We ran DD-r2SCAN on Ge on Hf's site in HfSiO4 in I41/amd (net spin 1 μB at charge +1 and 0 μB at charge 0) and found that its ε(+/0) − E_v is 1.29 eV and its E_c − ε(+/0) is 7.30 eV.
We ran DD-r2SCAN on the In-Al pair (In_Ge–Al_Ge) in diamond-cubic Ge in No. 227 (spin-polarized, total moment 0 μB at charge state 0 and 1 μB at charge state -1) (remark: the pair isn't bound at some charges) and found that its ε(0/-) − E_v is 0.07 eV and its E_c − ε(0/-) is 0.63 eV.
When Au on Si's site next to interstitial Mn in diamond cubic Si in Fd-3m (net spin 4 μB at charge 0 and 5 μB at charge -1) is calculated with HSE06, the ε(0/-) − E_v is 0.82 eV and the E_c − ε(0/-) is 0.32 eV.
When the vacancy-Ti pair (V_O–Ti_Ga) in β-Ga2O3 in No. 12 (6 O around the Ga site (mean 2.00 Å) and 3 Ga around the O site (mean 1.87 Å), M = 1 μ_B for charge +2, 0 μ_B for charge +1, charge +2 in its metastable form) is calculated with DD-r2SCAN (remark: one charge is never the lowest (negative U); the pair isn't bound at some charges), the ε(2+/+) − E_v is 2.44 eV and the E_c − ε(2+/+) is 3.10 eV.
We ran G0W0 from r2SCAN + r2SCAN relaxation energies on a substitutional As impurity at the Se site (As_Se) in MgSe8Zn7 in No. 216 (ordered alloy, 16e site, CN = 4 (Zn), mean bond 2.47 Å) (remark: the host's gap may be too narrow; not converged with the cell's size; not checked against measurements) and found that its ε(+/0) − E_v is 0.50 eV and its ε(0/-) − E_v is 0.80 eV.
We ran r2SCAN on Ni on Zr's site in monoclinic ZrO2 in P21/c (net spin 2 μB at charge -2 and 1 μB at charge -3) (remark: one charge would lose its carrier to a band; this method missed its lab check) and found that its ε(2-/3-) − E_v is 4.25 eV and its E_c − ε(2-/3-) is -0.10 eV.
When a substitutional Ru impurity at the Zr site (Ru_Zr) in zircon-type O4SiZr is calculated with DD-RSH-CAM (remark: less sure for a partly filled d or f shell), the ε(2+/+) − E_v is 0.67 eV, the E_c − ε(2+/+) is 7.33 eV, the ε(+/0) − E_v is 1.99 eV, the E_c − ε(+/0) is 6.01 eV, the ε(0/-) − E_v is 2.79 eV and the E_c − ε(0/-) is 5.21 eV.
We ran DD-RSH-CAM on a substitutional Pd impurity at the Hf site (Pd_Hf) in HfO4Zr in No. 65 (remark: less sure for a partly filled d or f shell; a charge may not be stable) and found that its ε(0/-) − E_v is 2.63 eV, its E_c − ε(0/-) is 3.89 eV, its ε(-/2-) − E_v is 2.70 eV and its E_c − ε(-/2-) is 3.82 eV.
We ran DD-r2SCAN on the vacancy-Ti pair (V_O–Ti_Hf) in monoclinic HfO2 (3-fold Hf-coordinated O site, mean distance 2.08 Å, total magnetic moment 2 μB for q = 0 and 1 μB for q = -1, metastable configuration for q = -1) and found that its ε(0/-) − E_v is 5.02 eV and its E_c − ε(0/-) is 1.56 eV.
When adjacent substitutional cobalt (on the tungsten site) and oxygen (on the selenium site) in free-standing monolayer 2H-WSe2 is calculated with r2SCAN+rVV10 (remark: such values missed their lab check), the ε(+/0) − E_v is 0.18 eV, the E_c − ε(+/0) is 1.52 eV, the charge-state transition energy E(+1/0) on the absolute vacuum scale is -5.16 eV, the ε(0/-) − E_v is 1.16 eV, the E_c − ε(0/-) is 0.54 eV and the charge-state transition energy E(0/-1) on the absolute vacuum scale is -4.18 eV.
When a substitutional Sn impurity at the Nb site (Sn_Nb) in ferroelectric LiNbO3 is calculated with r2SCAN with HSE06 band edges + a polaron self-interaction correction (remark: a charge may not be stable; the host's gap is unsure; the carriers probably lie mostly on the host's atoms; this method missed its lab check), the ε(+/0) − E_v is 1.13 eV and the E_c − ε(+/0) is 3.90 eV.
We ran HISS on a substitutional Co impurity at the B site (Co_B) in c-BN (spin-polarized, total moment 1 μB at charge state +1 and 2 μB at charge state 0) (remark: this method missed its lab check) and found that its ε(+/0) − E_v is 1.11 eV and its E_c − ε(+/0) is 5.54 eV.
We ran DD-RSH-CAM on Si on N's site in YAl3N4 in Cm (an ordered alloy, on the 2a site with 4 Al neighbours at a mean 2.02 Å) (remark: a lower state may be missing; this method missed its lab check) and found that its ε(4+/3+) − E_v is 2.14 eV and its E_c − ε(4+/3+) is 2.12 eV.
We ran r2SCAN with HSE06 band edges + a polaron self-interaction correction on La on Si's site in Si2CN4 in Aea2 (remark: the carriers may be the host's own; less sure for a partly filled d or f shell; the host's gap may be too narrow; this method missed its lab check) and found that its ε(0/-) − E_v is 1.65 eV and its E_c − ε(0/-) is 4.12 eV.
We ran r2SCAN on the vacancy-Sn pair (V_Zn–Sn_Ga) in GaInO4Zn in No. 10 (cation-ordered structure, total magnetic moment 1 μB for q = 0 and 0 μB for q = -1) (remark: one charge is never the lowest (negative U); this method missed its lab check) and found that its ε(0/-) − E_v is 0.23 eV and its E_c − ε(0/-) is 1.56 eV.
When an interstitial Na atom (Na_i) in rock-salt PbSe is calculated with HSE06 + a hydrogenic model with r2SCAN's band mass (remark: a lower state may be missing; spin-orbit coupling matters here, and is left out; this method missed its lab check), the ε(+/0) − E_v is 0.72 eV and the E_c − ε(+/0) is 0.00 eV.
When an interstitial Pd atom (Pd_i) in hexagonal CdS is calculated with HSE06 (remark: a lower state may be missing; less sure for a partly filled d or f shell; a charge may not be stable; this method missed its lab check), the ε(2+/+) − E_v is 0.10 eV and the E_c − ε(2+/+) is 2.13 eV.
We ran DD-r2SCAN on the vacancy-Ag pair (V_O–Ag_Zn) in wurtzite OZn (spin-polarized, total moment 1 μB at charge state +2 and 0 μB at charge state +1) and found that its ε(2+/+) − E_v is 0.64 eV and its E_c − ε(2+/+) is 2.71 eV.
When Ga on Si's site next to vanadium (V, which isn't a vacancy) on Si's site in 4H-SiC in P63mc (in its lowest form at each charge) is calculated with r2SCAN (remark: not checked against measurements), the ε(0/-) − E_v is 1.45 eV, the ∂(ε(0/-1) − E_VBM)/∂P is 12 meV/GPa and the shift per unit pressure of the (0/-1) trap depth measured from the conduction band edge, E_C − E_T is -10 meV/GPa.
When a substitutional Te impurity at the O site (Te_O) in alpha-Al2O3 (spin-polarized, total moment 1 μB at charge state -1 and 0 μB at charge state -2) is calculated with HSE06 (remark: one charge is never the lowest (negative U)), the ε(-/2-) − E_v is 7.64 eV and the E_c − ε(-/2-) is 0.47 eV.
We ran HSE06 on a vacancy on the Cd sublattice (V_Cd) in zinc-blende CdTe (spin-polarized, total moment 1 μB at charge state -1 and 0 μB at charge state -2) (remark: one charge is never the lowest (negative U)) and found that its ε(-/2-) − E_v is 0.44 eV and its E_c − ε(-/2-) is 1.08 eV.
When interstitial Ar in alpha-AlF3 in R-3c is calculated with HSE06 (remark: a lower state may be missing; the carriers may be the host's own; a charge may not be stable; the host's gap may be too narrow; this method missed its lab check), the ε(+/0) − E_v is 1.16 eV and the E_c − ε(+/0) is 9.39 eV.
When a substitutional Sb impurity at the La site (Sb_La) in cubic La2O3 in No. 206 (8a site, CN = 6 (O), d_avg = 2.45 Å) is calculated with G0W0 from r2SCAN + r2SCAN relaxation energies (remark: r2SCAN misplaces the host's 4f levels; the host's gap may be too narrow; not converged with the cell's size; not checked against measurements), the ε(2+/0) − E_v is 2.91 eV and the ε(0/2-) − E_v is 4.19 eV.
We ran r2SCAN with HSE06 band edges + a hydrogenic model with r2SCAN's band mass on an interstitial Pt atom (Pt_i) in O6Pb2TiZr in No. 160 (remark: a lower state may be missing; spin-orbit coupling matters here, and is left out; less sure for a partly filled d or f shell; the host's gap is unsure) and found that its ε(+/0) − E_v is 3.88 eV and its E_c − ε(+/0) is 0.00 eV.
When a substitutional Sc impurity at the Y site (Sc_Y) in trigonal FOY is calculated with r2SCAN with HSE06 band edges (remark: less sure for a partly filled d or f shell; the carriers may be the host's own; a charge may not be stable; the host's gap may be too narrow), the ε(0/-) − E_v is 6.10 eV, the E_c − ε(0/-) is 0.54 eV, the ε(-/2-) − E_v is 6.20 eV and the E_c − ε(-/2-) is 0.44 eV.
When the vacancy-Ge pair (V_N–Ge_Al) in wurtzite AlN (spin-polarized, total moment 0 μB at charge state -2 and 1 μB at charge state -3) is calculated with HISS (remark: this method missed its lab check), the ε(2-/3-) − E_v is 5.21 eV and the E_c − ε(2-/3-) is 1.40 eV.
When an interstitial W atom (W_i) in cristobalite-like GeSe2 in No. 122 is calculated with HSE06 (remark: a lower state may be missing; spin-orbit coupling matters here, and is left out; less sure for a partly filled d or f shell; the host's gap may be too narrow; this method missed its lab check), the ε(3+/2+) − E_v is 0.53 eV, the E_c − ε(3+/2+) is 1.91 eV, the ε(2+/+) − E_v is 1.16 eV, the E_c − ε(2+/+) is 1.28 eV, the ε(+/0) − E_v is 1.48 eV and the E_c − ε(+/0) is 0.96 eV.
We ran HISS on a vacancy on the Ti sublattice (V_Ti) in rutile O2Ti (spin-polarized, total moment 2 μB at charge state 0 and 1 μB at charge state -1) (remark: one charge is never the lowest (negative U); depends on the cell's size; this method missed its lab check) and found that its ε(0/-) − E_v is 1.85 eV and its E_c − ε(0/-) is 2.30 eV.
When an interstitial Co atom (Co_i) in Al2MgO4 spinel in No. 227 is calculated with r2SCAN with HSE06 band edges (remark: a lower state may be missing; less sure for a partly filled d or f shell; the host's gap may be too narrow), the ε(2+/+) − E_v is 3.81 eV, the E_c − ε(2+/+) is 3.37 eV, the ε(+/0) − E_v is 6.04 eV, the E_c − ε(+/0) is 1.14 eV, the ε(0/-) − E_v is 6.60 eV and the E_c − ε(0/-) is 0.58 eV.
We ran HSE06 on a substitutional Nb impurity at the Ga site (Nb_Ga) in zinc-blende GaP in No. 216 (remark: less sure for a partly filled d or f shell) and found that its ε(+/0) − E_v is 0.52 eV, its E_c − ε(+/0) is 1.74 eV, its ε(0/-) − E_v is 2.10 eV and its E_c − ε(0/-) is 0.16 eV.
When an interstitial H atom (H_i) in zinc-blende SZn (spin-polarized, total moment 1 μB at charge state 0 and 0 μB at charge state -1) is calculated with HISS (remark: one charge is never the lowest (negative U); this method missed its lab check), the ε(0/-) − E_v is 2.01 eV and the E_c − ε(0/-) is 1.91 eV.
When a substitutional Sb impurity at the Y site (Sb_Y) in cubic O3Y2 (6-fold O-coordinated Y site, mean distance 2.28 Å, total magnetic moment 0 μB for q = 0 and 1 μB for q = -1, metastable configuration for q = 0) is calculated with HISS (remark: one charge is never the lowest (negative U); this method missed its lab check), the ε(0/-) − E_v is 5.19 eV and the E_c − ε(0/-) is 1.23 eV.